compound, symmetry, functional, elastic modulus c46 [GPa]
Pd2PtAg2Au2, "C2/m, monoclinic", r2SCAN meta-GGA, 0.3
SrY2F8, "C2/m, monoclinic", r2SCAN meta-GGA, -6.1